ωB97X-D3(BJ) predicts that the reactant complex of the gas-phase ligand exchange MoI4 + SiCl4 → MoClI3 + SiCl3I (triplet) has a d(Si–I) for the bond formed by the reaction of 4.20 Å and a Si-I Mayer bond order (bond formed by the reaction) of 0.00.
ωB97X-D3(BJ) gives the transition state of the gas-phase abstraction SiH2I2 + GeH3 → SiH2I + GeH3I (doublet path) a length of the Si-I bond being cleaved of 2.74 Å, a Mayer bond index of the breaking Si···I bond of 0.62, a Ge-I distance (forming bond) of 2.65 Å and a MBO of the forming Ge–I bond of 0.77.